Computed values

## amorphous Ga-Zn oxide (Ga:Zn = 5:1), O atom (of a hydroxyl; neighbours Ga at 1.89 Å (which has 4 O), Ga at 1.90 Å (4 O); H at 0.991 Å; 0.99 Å from the defect) at interstitial H (charge +1; as a hydroxyl; nearest metals Ga at 2.4 Å, Ga at 2.5 Å, Ga at 2.7 Å, Ga at 3.1 Å and Ga at 3.4 Å), 1 eV broadening, energy scale calibrated to ZnO's measured peak
LAK with a full core hole on r2SCAN geometries results
remark: such values missed their lab check; a learned potential made the glass; includes a lasting rearrangement of the glass
E_onset (O K-edge, σ = 0.25 Mb): 534.43 eV
O K-edge absorption centroid position in the 528–548 eV window: 539.65 eV
location of the 1st of 3 maxima in the O K-edge absorption cross-section: 536.2 eV
O K-edge absorption peak energy (2nd of 3 peaks): 537.8 eV
E_peak (O K-edge absorption, peak 3 of 3): 543.8 eV